Crystal & Symmetry & Case & Functional & Remark & Result \\
\hline
orthorhombic HfTa3C4 & Cmmm & point defect Ta_Hf (q = 0), 32-atom simulation cell & r2SCAN+D3(BJ)-ATM & - & D(E) averaged from about 0.4 eV below to about 0.4 eV above EF 0.288 states/eV per atom \\
BaMg11Zn & C2/m & neutral Ba vacancy, 52-atom cell & DFT (PBEsol) & - & D(E) averaged from about 0.4 eV below to about 0.4 eV above EF 0.474 states/eV per atom \\
rhombohedral Zr3VTe8 & R-3m & point defect Bi_Te (next to 1 V and 2 Zr), substitution level 1/16 & rMS-RPBEl & - & D(E) averaged from about 0.4 eV below to about 0.4 eV above EF 0.474 states/eV per atom; DOS spin polarization near EF 26.62 %; total spin magnetic moment of the cell 3.438 Bohr magnetons; maximum site-projected spin moment 1.856 Bohr magnetons \\
trigonal HgSb2 & P-3m1 & - & optB88-vdW & - & D(E) averaged from about 0.4 eV below to about 0.4 eV above EF 0.346 states/eV per atom \\
triclinic GeCr2VSeS5 & P1 & - & DFT (r2SCAN) & - & D(E) averaged from about 0.4 eV below to about 0.4 eV above EF 0.294 states/eV per atom; DOS spin polarization near EF 37.49 %; maximum site-projected spin moment 2.984 Bohr magnetons \\
Co2NiPtCu6 & Pm & - & N12 & - & D(E) averaged from about 0.4 eV below to about 0.4 eV above EF 0.726 states/eV per atom; DOS spin polarization near EF -39.72 %; maximum site-projected spin moment 1.483 Bohr magnetons \\
trigonal CoCuAl4 & P3m1 & point defect Ga_Al (next to 9 Al and 3 Cu), substitution level 1/16 & DFT (r2SCAN) & - & D(E) averaged from about 0.4 eV below to about 0.4 eV above EF 0.395 states/eV per atom; DOS spin polarization near EF -22.60 %; total spin magnetic moment of the cell 3.645 Bohr magnetons; maximum site-projected spin moment 1.048 Bohr magnetons \\
tetragonal Ti4MoIr3 & I4/mmm & point defect V_Ti (q = 0), 32-atom simulation cell & DFT (r2SCAN) & - & D(E) averaged from about 0.4 eV below to about 0.4 eV above EF 0.394 states/eV per atom \\
orthorhombic Sr2PdCu4Sb3 & C222 & point defect Bi_Sb (4-fold site), substitution level 1/9 & r2SCAN+SOC & - & D(E) averaged from about 0.4 eV below to about 0.4 eV above EF 0.272 states/eV per atom \\
monoclinic Sr2Ir3O8 & C2/m & - & DFT (r2SCAN) & - & D(E) averaged from about 0.4 eV below to about 0.4 eV above EF 0.332 states/eV per atom; DOS spin polarization near EF -23.10 %; maximum site-projected spin moment 0.401 Bohr magnetons \\
trigonal W5CrN6 & P3m1 & point defect W_Cr (q = 0), 48-atom simulation cell & SOGGA11 & - & D(E) averaged from about 0.4 eV below to about 0.4 eV above EF 0.656 states/eV per atom; DOS spin polarization near EF -0.56 %; total spin magnetic moment of the cell 4.843 Bohr magnetons; maximum site-projected spin moment 1.526 Bohr magnetons \\
tetragonal LaZr2Ir2 & I4/mmm & point defect V_Zr (q = 0), 25-atom simulation cell & vdW-DF-C09 & - & D(E) averaged from about 0.4 eV below to about 0.4 eV above EF 0.840 states/eV per atom \\
orthorhombic La7YHf6 & Amm2 & - & hybrid DFT (HSE06) & - & D(E) averaged from about 0.4 eV below to about 0.4 eV above EF 1.013 states/eV per atom; energy relative to the composition-weighted average of Y4Hf3 and La4Hf3 in their I4/mmm forms -3.141 meV/atom \\
monoclinic Hf3CuGa3 & C2/m & point defect Zr_Hf (9-fold site), substitution level 1/18 & HSE12s & - & D(E) averaged from about 0.4 eV below to about 0.4 eV above EF 0.463 states/eV per atom \\
tetragonal VPd3Au12 & P4/mmm & neutral vanadium-on-Au antisite (site 2 of 5), 32-atom simulation cell & DFT (r2SCAN) & doubtful: the average over energy may be far from the value at the Fermi level itself, and can even change the other way & D(E) averaged from about 0.4 eV below to about 0.4 eV above EF 0.476 states/eV per atom \\
tetragonal HfTi4NbN6 & P4mm & point defect Nb_Ti (q = 0) (site 1 of 4), 48-atom simulation cell & r2SCAN+SOC & - & D(E) averaged from about 0.4 eV below to about 0.4 eV above EF 0.397 states/eV per atom \\
orthorhombic MoP2 & Cmc21 & point defect Gd_Mo, substitution level 1/12 & DFT (r2SCAN) & - & D(E) averaged from about 0.4 eV below to about 0.4 eV above EF 0.225 states/eV per atom; DOS spin polarization near EF -2.71 %; total spin magnetic moment of the cell 7.244 Bohr magnetons; maximum site-projected spin moment 6.797 Bohr magnetons \\
tetragonal ZrPd5As & P4/mmm & - & mBEEF & - & D(E) averaged from about 0.4 eV below to about 0.4 eV above EF 0.352 states/eV per atom \\
orthorhombic Hf3Co2CuAu2 & Ama2 & - & DFT (PBEsol) & - & D(E) averaged from about 0.4 eV below to about 0.4 eV above EF 0.679 states/eV per atom; energy relative to the composition-weighted average of Hf3Co2Au3 and Hf3Co2Cu3 in their P-62m forms -7.245 meV/atom \\
monoclinic TaWS3Se & Pm & - & r2SCAN+D3(BJ) & - & D(E) averaged from about 0.4 eV below to about 0.4 eV above EF 0.416 states/eV per atom \\
hexagonal MgV4AlC2 & P-6m2 & point defect Vac_Al (q = 0), 32-atom simulation cell & DFT (PBEsol) & - & D(E) averaged from about 0.4 eV below to about 0.4 eV above EF 0.698 states/eV per atom \\
monoclinic TiAlTa2C4 & P2/m & point defect Ta_Ti (q = 0), 32-atom simulation cell & r2SCAN-L & - & D(E) averaged from about 0.4 eV below to about 0.4 eV above EF 0.246 states/eV per atom \\
cubic TiAl3 & - & point defect Sn_Ti, substitution level 1/8 & DFT (LDA) & - & D(E) averaged from about 0.4 eV below to about 0.4 eV above EF 0.560 states/eV per atom \\
tetragonal La2Pt3AgSn4 & P-4m2 & point defect Ge_Sn (site 2 of 3), substitution level 1/16 & DFT (r2SCAN) & - & D(E) averaged from about 0.4 eV below to about 0.4 eV above EF 0.427 states/eV per atom \\
trigonal Mg3ZrCu8 & P3m1 & point defect Zn_Cu (site 1 of 4), substitution level 1/24 & HSE12s & - & D(E) averaged from about 0.4 eV below to about 0.4 eV above EF 0.357 states/eV per atom \\
Ti5ZnAl2 & C2/m & Pb substituting for Al, 1 in 8 & DFT (r2SCAN) & - & D(E) averaged from about 0.4 eV below to about 0.4 eV above EF 0.967 states/eV per atom \\
monoclinic Zr4AsSe2S3 & C2/m & - & hybrid DFT (HSE06) & - & D(E) averaged from about 0.4 eV below to about 0.4 eV above EF 0.339 states/eV per atom \\
tetragonal La2Ni2GeSi & P4mm & point defect In_Si, substitution level 1/4 & r2SCAN+rVV10 & - & D(E) averaged from about 0.4 eV below to about 0.4 eV above EF 0.739 states/eV per atom \\
tetragonal TaTi4C5 & I4/m & - & r2SCAN+rVV10 & - & D(E) averaged from about 0.4 eV below to about 0.4 eV above EF 0.198 states/eV per atom \\
orthorhombic InAlAsSb & Pmmn & point defect In_As (q = 0), 32-atom simulation cell & HSE12s & - & D(E) averaged from about 0.4 eV below to about 0.4 eV above EF 0.326 states/eV per atom \\
tetragonal Nb2MoRu & P4/mmm & point defect Mo_Ru (q = 0), 32-atom simulation cell & hybrid DFT (HSE06) & - & D(E) averaged from about 0.4 eV below to about 0.4 eV above EF 0.334 states/eV per atom \\
monoclinic Ge2SiC & Pm & - & hybrid DFT (HSE06) & - & D(E) averaged from about 0.4 eV below to about 0.4 eV above EF 0.042 states/eV per atom \\